With hybrid DFT (HSE06), we obtain for Ca2NbO4 in I4/mmm an electronic density of states near the Fermi level (within about 0.2 eV) of 0.303 states/eV per atom. Calculations on TiMnFePt in F-43m (+1.5% biaxial strain in the (001) plane) with rVV10 yield an atomic volume of 14 Å3/atom. Calculations on BaNbS3 in Pm-3m (+1.5% isotropic strain within the (001) plane) with hybrid DFT (HSE06) yield an electronic density of states near the Fermi level (within about 0.2 eV) of 0.236 states/eV per atom, a strain energy Es of 6.115 meV atom⁻¹ and an average in-plane stress (σxx + σyy)/2 (tensile > 0) of 2.758 GPa. Calculations on SiBr3 in R-3 (on the lattice of SiI3) with vdW-DF2 yield an electron effective mass m* of 1.51 mₑ.